{"formula": "an isolated pair of neutral Nb and Cd atoms", "case": "lowest electronic state found, spin-unrestricted", "xc": "scalar-relativistic LDA", "remark": "unlike r2SCAN's", "twice the total spin projection (2S_z) at 0.3 Å": 3, "twice the total spin projection (2S_z) at 0.35 Å": 3, "twice the total spin projection (2S_z) at 0.8 Å": 3}
{"formula": "an isolated pair of neutral C and Te atoms", "case": "lowest electronic state found, spin-unrestricted", "xc": "scalar-relativistic ωB97M-V", "remark": "unlike r2SCAN's", "twice the total spin projection (2S_z) at 1 Å": 0.00}
{"formula": "an isolated pair of neutral Li and S atoms", "case": "lowest electronic state found, spin-unrestricted", "xc": "scalar-relativistic r2SCAN", "twice the total spin projection (2S_z) at 1.2 Å": 1, "twice the total spin projection (2S_z) at 1.3 Å": 1, "twice the total spin projection (2S_z) at 1.4 Å": 1, "twice the total spin projection (2S_z) at 1.5 Å": 1, "twice the total spin projection (2S_z) at 1.6 Å": 1}
{"formula": "Ca + W system (two neutral atoms in free space)", "case": "spin treatment: unrestricted, state: lowest found", "xc": "scalar-relativistic MP2", "remark": "less sure, as one determinant describes the pair poorly; unlike r2SCAN's", "twice the total spin projection (2S_z) at 2 Å": 2}
{"formula": "an isolated pair of neutral Mg and As atoms", "case": "lowest electronic state found, spin-unrestricted", "xc": "scalar-relativistic LDA", "remark": "unlike r2SCAN's", "twice the total spin projection (2S_z) at 2.4 Å": 1}
{"formula": "Cl + Zr system (two neutral atoms in free space)", "case": "spin treatment: unrestricted, state: lowest found", "xc": "scalar-relativistic CCSD(T)", "remark": "less sure, as one determinant describes the pair poorly; unlike r2SCAN's", "twice the total spin projection (2S_z) at 2 Å": 1}
{"formula": "Zn + Ru system (two neutral atoms in free space)", "case": "spin treatment: unrestricted, state: lowest found", "xc": "scalar-relativistic Hartree-Fock", "remark": "unlike r2SCAN's", "twice the total spin projection (2S_z) at 0.45 Å": 2, "twice the total spin projection (2S_z) at 0.5 Å": 2, "twice the total spin projection (2S_z) at 1.4 Å": 2, "twice the total spin projection (2S_z) at 1.8 Å": 4, "twice the total spin projection (2S_z) at 2 Å": 4}
{"formula": "an isolated pair of neutral Na and Sb atoms", "case": "lowest electronic state found, spin-unrestricted", "xc": "scalar-relativistic MP2", "remark": "unlike r2SCAN's", "twice the total spin projection (2S_z) at 0.3 Å": 0.00, "twice the total spin projection (2S_z) at 1.6 Å": 0.00}
{"formula": "Be + Rb system (two neutral atoms in free space)", "case": "spin treatment: unrestricted, state: lowest found", "xc": "scalar-relativistic MP2", "remark": "unlike r2SCAN's", "twice the total spin projection (2S_z) at 0.8 Å": 1, "twice the total spin projection (2S_z) at 1.1 Å": 1, "twice the total spin projection (2S_z) at 1.2 Å": 1, "twice the total spin projection (2S_z) at 1.8 Å": 1}
{"formula": "O + P system (two neutral atoms in free space)", "case": "spin treatment: unrestricted, state: lowest found", "xc": "scalar-relativistic LDA", "remark": "unlike r2SCAN's", "twice the total spin projection (2S_z) at 0.125 Å": 1}
{"formula": "He + Nb system (two neutral atoms in free space)", "case": "spin treatment: unrestricted, state: lowest found", "xc": "scalar-relativistic r2SCAN", "twice the total spin projection (2S_z) at 0.3 Å": 5, "twice the total spin projection (2S_z) at 0.35 Å": 5, "twice the total spin projection (2S_z) at 0.4 Å": 5, "twice the total spin projection (2S_z) at 0.45 Å": 5, "twice the total spin projection (2S_z) at 0.5 Å": 5, "twice the total spin projection (2S_z) at 0.6 Å": 5}
{"formula": "O + Y system (two neutral atoms in free space)", "case": "spin treatment: unrestricted, state: lowest found", "xc": "scalar-relativistic r2SCAN", "twice the total spin projection (2S_z) at 0.45 Å": 3, "twice the total spin projection (2S_z) at 0.5 Å": 3, "twice the total spin projection (2S_z) at 0.6 Å": 3, "twice the total spin projection (2S_z) at 0.7 Å": 1, "twice the total spin projection (2S_z) at 0.8 Å": 1, "twice the total spin projection (2S_z) at 0.9 Å": 1}